The (110) surface of PdAl4Si [I41/amd] (8.4 Å film) was studied in DFT (r2SCAN), where its density of states N(E) averaged over approximately EF ± 0.2 eV equals 0.332 states/eV per atom.

The (11-20) surface of Mn4ZnGaC2 [P-6m2] (4.3 Å film) was studied in DFT-PBEsol, where its density of states N(E) averaged over approximately EF ± 0.2 eV equals 0.648 states/eV per atom, its spin polarisation near the Fermi level equals -16.23 % and its maximum local spin moment equals 2.414 Bohr magnetons.

Within DFT (LDA), the (100) surface of Nb-Au compound Nb4Au [C2/m] (13.4 Å film) is found to have a density of states N(E) averaged over approximately EF ± 0.2 eV of 1.212 states/eV per atom.

The (0001) surface of D019 Ti3Sn [P63/mmc] (4.7 Å film) was studied in DFT-PBEsol, where its density of states N(E) averaged over approximately EF ± 0.2 eV equals 1.957 states/eV per atom.

Within hybrid DFT (HSE06), the (11-20) surface of Y-Cu-Al compound Y2CuAl3 [P3m1] (4.4 Å film) is found to have a density of states N(E) averaged over approximately EF ± 0.2 eV of 0.609 states/eV per atom.

Within HSE12s, the (100) surface of HfTa4Si3 (hafnium tantalum silicide) [I4/mcm] (10.0 Å film) is found to have a density of states N(E) averaged over approximately EF ± 0.2 eV of 0.594 states/eV per atom.

A (11-20) film of Ba-La-Au compound BaLaAu4 (about 7 Å thick (on the ordered crystal's own axes), with Ag for the outermost Au) was studied in DFT-PBEsol (remark: doubtful), where its density of states N(E) averaged over approximately EF ± 0.2 eV equals 0.599 states/eV per atom.

Within r²SCAN+SOC, the Sr-Ag-Al compound SrAg2Al2 [P4/nmm] is found to have a density of states N(E) averaged over approximately EF ± 0.2 eV of 0.464 states/eV per atom.

The (101) surface of Ti-Cu-Al compound Ti5CuAl4 [P4/mmm] (11.1 Å film) was studied in DFT-PBEsol, where its density of states N(E) averaged over approximately EF ± 0.2 eV equals 1.004 states/eV per atom.

Within DFT (r2SCAN), the (100) surface of FeTi2Si2 (iron titanium silicide) [P4/mbm] (12.0 Å film) (remark: doubtful) is found to have a density of states N(E) averaged over approximately EF ± 0.2 eV of 0.583 states/eV per atom, a spin polarisation near the Fermi level of -11.97 % and a maximum local spin moment of 2.653 Bohr magnetons.

The (100) surface of La-Pd-Ag compound La4Pd2Ag5 [P2/m] (7.4 Å film) was studied in DFT-PBEsol, where its density of states N(E) averaged over approximately EF ± 0.2 eV equals 0.722 states/eV per atom.

Within hybrid DFT (HSE06), the Hf-Ti-Cu compound HfTiCu [P4/nmm] is found to have a density of states N(E) averaged over approximately EF ± 0.2 eV of 0.366 states/eV per atom.

Within DFT-PBEsol, the L12 Fe3Pt (311) surface [Pm-3m] (4.4 Å film) is found to have a density of states N(E) averaged over approximately EF ± 0.2 eV of 0.991 states/eV per atom, a spin polarisation near the Fermi level of -60.91 % and a maximum local spin moment of 2.957 Bohr magnetons.

A (11-20) film of Ta4SnC2P (about 8 Å thick (on the ordered crystal's own axes), with Si for the outermost Sn) was studied in hybrid DFT (HSE06), where its density of states N(E) averaged over approximately EF ± 0.2 eV equals 0.395 states/eV per atom.

The (110) surface of Rh-Co-Ga compound Rh4CoGa5 [P4/mmm] (6.3 Å film) was studied in DFT (r2SCAN), where its density of states N(E) averaged over approximately EF ± 0.2 eV equals 0.450 states/eV per atom and its spin polarisation near the Fermi level equals -3.84 %.

Within vdW-DF2, the MoGeO2 (11-20) surface [R-3m] (8.4 Å film) is found to have a density of states N(E) averaged over approximately EF ± 0.2 eV of 0.306 states/eV per atom.

Within DFT-PBEsol, a (110) film of ordered SrMg0.5Zn0.5 (about 14 Å thick (on the ordered crystal's own axes), with Cd for the outermost Zn) is found to have a density of states N(E) averaged over approximately EF ± 0.2 eV of 0.846 states/eV per atom.

Cu2Te (copper telluride) [Cmcm] was studied in vdW-DF3-opt1, where its density of states N(E) averaged over approximately EF ± 0.2 eV equals 0.421 states/eV per atom.

The (10-10) surface of Mg-Y-Zn-Al compound Mg3Y3Zn2Al [P-62m] (13.1 Å film) was studied in DFT (LDA), where its density of states N(E) averaged over approximately EF ± 0.2 eV equals 0.864 states/eV per atom.

Within r²SCAN+rVV10, the Y-Ir-Ag compound Y4IrAg3 [P4/mmm] is found to have a density of states N(E) averaged over approximately EF ± 0.2 eV of 0.701 states/eV per atom.

Within r²SCAN+D3(BJ), a sheet of TaSnS4 (tantalum tin sulfide) [C2/m] (2 layers) is found to have a density of states N(E) averaged over approximately EF ± 0.2 eV of 0.395 states/eV per atom.

Within DFT (r2SCAN), the W-Ru compound WRu5 [P-62m] is found to have a density of states N(E) averaged over approximately EF ± 0.2 eV of 0.734 states/eV per atom.

A sheet of NbSeTe [R3m] (3 layers) was studied in r²SCAN+D3(BJ), where its density of states N(E) averaged over approximately EF ± 0.2 eV equals 0.976 states/eV per atom.

the Pd-Au-Cu-Sn compound Pd2AuCuSn4 [P-3m1] was studied in HSEsol (remark: doubtful), where its density of states N(E) averaged over approximately EF ± 0.2 eV equals 0.316 states/eV per atom.

The (101) surface of SrCo2Sb2 (strontium cobalt antimonide) [I4/mmm] (4.0 Å film) was studied in DFT (r2SCAN), where its density of states N(E) averaged over approximately EF ± 0.2 eV equals 0.762 states/eV per atom, its spin polarisation near the Fermi level equals -63.81 % and its maximum local spin moment equals 1.838 Bohr magnetons.

Within DFT-PBEsol, ordered Hf0.5Zr1.5N [Amm2] is found to have a density of states N(E) averaged over approximately EF ± 0.2 eV of 0.487 states/eV per atom.

Within HSEsol+SOC, the (001) surface of NiGe (nickel germanide) [P4/nmm] (14.4 Å film) (remark: doubtful) is found to have a density of states N(E) averaged over approximately EF ± 0.2 eV of 0.412 states/eV per atom.

CaZnGe (calcium zinc germanide) [P-62m] was studied in hybrid DFT (HSE06), where its density of states N(E) averaged over approximately EF ± 0.2 eV equals 0.049 states/eV per atom.

The (010) surface of CuTiGe (copper titanium germanide) [Pnma] (3.8 Å film) was studied in DFT (r2SCAN), where its density of states N(E) averaged over approximately EF ± 0.2 eV equals 0.903 states/eV per atom.

Within DFT-PBEsol, the (001) surface of Hf-Zr-Cu compound HfZrCu3 [Cmcm] (8.4 Å film) is found to have a density of states N(E) averaged over approximately EF ± 0.2 eV of 0.899 states/eV per atom.

The (110) surface of Ti-Cu-Zn compound Ti4CuZn [P4/mmm] (4.1 Å film) was studied in DFT (r2SCAN), where its density of states N(E) averaged over approximately EF ± 0.2 eV equals 1.436 states/eV per atom.

A (001) film of Ca-In-Ir-Sn compound CaIn2Ir4Sn4 (about 14 Å thick (on the ordered crystal's own axes), with Si for the outermost Sn) was studied in hybrid DFT (HSE06), where its density of states N(E) averaged over approximately EF ± 0.2 eV equals 0.306 states/eV per atom.